Simulation summary

Formula & Space group & Case & Method & Remark & Result \\
\hline
the second transition state in the aqueous cleavage of the Zr-O bond of Zr(OH)3-OZr(OH)3 (a cluster model of ZrO2) by HF2⁻ & - & 4 further explicit waters, etchant at 1 mol/L, a path on which the metal first binds the new group; at this point: Zr-F forms and Zr-O breaks & B3LYP-D4/C-PCM & - & r(Zr–O_leaving) 2.196 Å; imag. freq. (abs. value) 87 1/cm; forming Zr–F bond distance 2.881 Å; bond angle between the attacking and departing groups 61 degrees \\
otherwise adsorbate-free InSb(110) surface & - & reaction CH3* + H* → CH4(g) (recombinative desorption) at two top atoms that face each other across a trough (In-CH3 and Sb-H), slab model with a 1.80 nm² lateral cell & transition-state theory on r²SCAN+rVV10 & this method missed its lab check on barriers & log10 of the rate constant in s⁻¹ at 300 °C 5.1; log10 of the rate constant in s⁻¹ at 400 °C 6.1; log10 of the rate constant in s⁻¹ at 500 °C 6.9 \\
Mo(CO)6 adsorbed on Mo(321) with a precoverage of 10.8 NH nm⁻² & - & 1.67 nm² cell & RPBE//rev-vdW-DF2 & the same calculation in rev-vdW-DF2 missed its lab check on clean surfaces & adsorption energy E$_{ads}$ (negative = bound) 0.14 eV \\
wurtzite GaN & P6$_{3}$mc & Rh interstitial (Rh$_{i}$), charge +2, spin 1/2, about Cs symmetry, nucleus: N with 4 Ga at 1.95 to 2.02 Å and 1 Rh at 2.41 Å, 2.41 Å from the atom with the most spin & r²SCAN on HSE06 geometries & in a test radical the isotropic part was over 25% off the all-electron value & isotropic hyperfine parameter A$_{iso}$ of ¹⁴N 50.3 MHz; axial part b of the ¹⁴N hyperfine interaction (A∥ = a$_{iso}$ + 2b) 6.96 MHz \\
reaction Ni(acac)2* → Ni(CH3C(O)CHC(CH2)O)(acac)* + H* on Ni/Si-terminated NiSi(111) precovered with 3.9 I per nm² & - & 1.54 nm² cell, acac: acetylacetonate & rev-vdW-DF2 & this method missed its lab check on clean surfaces' barriers; it binds differently on the clean surface & difference in gas-referenced transition-state energy between the covered and clean surfaces (covered − clean) 1.48 eV \\
ferroelectric orthorhombic HfO$_{2}$ & - & N–Si defect pair (NO–SiHf), charge +1, at a 3-fold site of O, C1 symmetry, local vibrational mode: the 3rd highest of 3 & DFT-r2SCAN & its lab check passed, but had no case like this; may lie within the host's longitudinal optical band & harmonic vibrational frequency 829 1/cm; harmonic wavenumber for ²⁸Si → ³⁰Si isotopic substitution at the Si atom of the defect 825 1/cm; harmonic LVM frequency (defect nitrogen as ¹⁵N instead of ¹⁴N) 823 1/cm; harmonic LVM frequency with one ¹⁶O located 1.67 Å from the defect Si replaced by ¹⁸O 809 1/cm \\
amorphous indium gallium zinc oxide with an atomic ratio of In:Ga:Zn = 2:1:3 & - & O atom (neighbours Zn at 1.98 Å (which has 4 O), Ga at 2.00 Å (5 O), Zn at 2.05 Å (4 O), In at 2.28 Å (6 O)), quenched structure 6, no defects, broadening of 1 eV, energy axis shifted so the ZnO peak matches experiment & r²SCAN with a full core hole & such values missed their lab check; a learned potential made the glass & onset energy of the oxygen K-edge NEXAFS spectrum at the 0.25 Mb level 532.38 eV; intensity-weighted mean energy of the O K-edge absorption (528–548 eV) 538.06 eV; oxygen K-edge absorption peak energy (1st of 3 peaks) 534.1 eV; O K-edge NEXAFS peak energy (2nd peak out of 3) 535.5 eV; O K-edge XAS peak energy E$_{peak}$ (3rd of 3) 541.8 eV \\
amorphous indium-zinc oxide (1:5 In:Zn) & - & In atom (bonded to 5 O; 3.45 Å from the defect) at an O vacancy (charge +2; the missing O was bonded to 1 In and 3 Zn; nearest metals Zn at 2.2 Å, In at 2.3 Å, Zn at 2.3 Å, Zn at 2.5 Å and Zn at 3.3 Å) & LAK on r²SCAN geometries & such values missed their lab check, which had only other elements; a learned potential made the glass & C_Q (e²qQ/h) of ¹¹⁵In 181 MHz \\
hydroxylated rutile SnO$_{2}$(110) with 4.7 terminal and 4.7 bridging OH groups per nm² & - & reaction O-In(acac)2* + H2O → O-In(OH)(acac)* + Hacac (co-reactant's ligand exchange; following O-H* + In(acac)3 → O-In(acac)2* + Hacac; the grafted In is bonded to one O and one OH of the surface), slab model with a 1.29 nm² lateral cell & RPBE//r²SCAN+rVV10 & not checked against measurements; other bonds change too; sensitive to the slab's thickness & energy of the separated products relative to the separated reactants -0.15 eV; pre-desorption reaction energy, from separated reactants to adsorbed products -0.08 eV; desorption energy E$_{des}$ (gaseous product) -0.07 eV \\
decomposition of CH$_{3}$NH$_{2}$* to CH$_{3}$* + NH$_{2}$* on D0₂₃-structured (I4/mmm) ZrAl$_{3}$(110) with Al termination & - & - & RPBE//rev-vdW-DF2 & not checked against measurements & reaction energy for separately adsorbed reactants and products -1.10 eV \\
NiAl(100) slab with one Pd atom substituted at the Ni site 1.4 Å below its Al-terminated surface & - & - & rev-vdW-DF2 & this method missed its lab check on pure metals; the clean slab may be magnetic & substitution energy of Pd for Ni relative to solid Pd and ferromagnetic bulk Ni -0.23 eV \\
trigonal Te & P3121 & interstitial B & DD-RSH-CAM & an unsure finite-size correction; a lower state may be missing; a charge may not be stable; this method missed its lab check on levels & ZPL energy for electron capture by the +1 charge state 0.22 eV; classical activation energy for non-radiative electron capture by a centre of charge +1 0.04 eV \\
antipolar orthorhombic (Pbca) ZrO2 with V on 6.25% of the cation sites and N on 3.12% of the anion sites & - & stress-free, one quasi-random Zr30V2O62N2 cell & r²SCAN+rVV10 & - & unit-cell volume per cation site 33.32 Å3 \\
Si$_{0.5}$Ge$_{0.5}$(100) with OH on the Si atom and H on the Ge atom of every dimer, alternating sides along the row & - & band of the bend of OH bonded to Si (mixed with the Si-O stretch of OH bonded to Si; motion of the slab's own bonds; one mode per cell) at the reacting site after the step O-H* + Hf(NMe2)4 → O-Hf(NMe2)3* + HNMe2, computational cell 1.2 nm² in area & DFT-PBEsol & one random arrangement of the alloy; the product may have lower forms & harmonic frequency 865 1/cm \\
Ge(100)-(2×1):H,SH (one of each per dimer, SH at the same end of every dimer in a row) & - & band of the antisymmetric N-C stretch of CH3 bonded to N (3 modes per cell) at the reacting site after the step S-H* + Hf(NMe2)4 → S-Hf(NMe2)3* + HNMe2, computational cell 1.3 nm² in area & rev-vdW-DF2 & the product may have lower forms & mean bond distance of the stretching bonds 1.453 Å \\
clean W(110) & - & band of the rock of CH3 bonded to C (mixed with the C-C stretch of CH3 bonded to C; the lower in wavenumber of 2 such; one mode per cell) at the reacting site after the step EtSH → SEt* + H* (EtSH dissociates at a bond to H), computational cell 1.1 nm² in area & r²SCAN+rVV10 & not checked against measurements; the product may have lower forms & I$_{IR}$ per cell (E ⊥ surface) 6.3 km/mol \\
lone Ta atom on unsupported monolayer 1H-MoS$_{2}$ with one S vacancy on the upper face, under 6% in-plane biaxial tension & - & adatom arriving from the upper side, at its relaxed position, 80-atom periodic layer & r²SCAN+rVV10 & - & E$_{HOMO}$ − E$_{vac}$ (atom side) -5.59 eV; E$_{LUMO}$ vs. vacuum level on the side with the atom -5.17 eV \\
AlRh & Pm-3m & Ca at the Al position (CaAl) & DFT-r2SCAN & - & net Bader charge of calcium 1.18 e; Ca magnetic moment 0 Bohr magnetons; defect relaxation volume 9.6 Å3; shortest Ca-Rh interatomic distance 2.69 Å; shortest Ca-Al interatomic distance 3.00 Å \\
gas-phase dissociative ionization e⁻ + Zr(OMe)4(NHMe2) → Zr(OMe)4⁺ + HNMe2 + 2 e⁻ & - & - & B2GP-PLYP-D3(BJ)//ωB97X-D3(BJ) & not checked against measurements & 0 K thermochemical limit for the reaction 9.78 eV \\
zinc-blende InP & F-43m & B on In's site next to interstitial H, charge -1, atom: P with 1 B at 2.05 Å and 3 In at 2.57 to 2.60 Å, 2.0 Å from the defect & DFT-r2SCAN & - & P Bader charge q (ground state) -0.73 e; defect-induced change in the Bader charge on phosphorus 0.09 e \\
aqueous oxidation of the Si-Si bond of Si(BH3⁻)(SiH3)(OH)-SiH3 (a cluster model of silicon with boron) by peracetic acid & - & single-step oxidation in 1 M etchant, 3 extra water molecules treated explicitly & PBE0-D3(BJ)/SMD//B3LYP-D4 & this method missed its lab check; the change with temperature is unreliable & common logarithm of the transition-state theory (TST) rate per bond per second in 1 molar etchant at 80 °C -1.2 \\
gaseous Ru(NH2)(hfac)(CO)2 & - & name: amidodicarbonyl(hexafluoroacetylacetonato)ruthenium & binary-encounter-Bethe (BEB) theory on Hartree-Fock orbitals with an ωB97M-V threshold & not checked against measurements & Maxwellian-averaged ionization rate coefficient at an electron temperature of 2 eV 3.6e-16 m³/s; Maxwellian-averaged ionization rate coefficient at an electron temperature of 3 eV 2.8e-15 m³/s; Maxwellian-averaged ionization rate coefficient at an electron temperature of 5 eV 2e-14 m³/s; Maxwellian-averaged ionization rate coefficient at an electron temperature of 10 eV 1.3e-13 m³/s \\
Si(100)-(2×1) with one OH and one H coadsorbed on each dimer in a non-alternating arrangement along the row & - & O atom (bonded to C and Ti; one of 4 alike) of intact adsorbed Ti(OMe)4, at a coverage of 0.85/nm² & HSE06 ΔSCF on r²SCAN+rVV10 geometries & not checked against measurements; the surface is metastable, as it has a lower form; at best metastable, as a reacted form is lower & core-level O 1s binding-energy shift (relative to O bonded to C and Ti in gaseous Ti(OMe)4) -1.23 eV \\
gas-phase dissociative ionization e⁻ + PdCp(NH2) → Pd(NH2) + Cp⁺ + 2 e⁻ & - & - & CCSD(T)//ωB97X-D3(BJ) & not checked against measurements; some of this molecule's thresholds have a large triples correction & 0 K thermochemical limit for the reaction 11.00 eV \\